Calculated properties

At the r2SCAN level, CsKSSr$_2$Te$_2$ (Cm) (remark: doubtful: the cell and its end members may not have kept one structure) shows an enthalpy of mixing ΔH$_{mix}$ from the C2/m end members Cs$_2$Sr$_2$STe$_2$ and K$_2$Sr$_2$STe$_2$ of 12.08 meV/atom.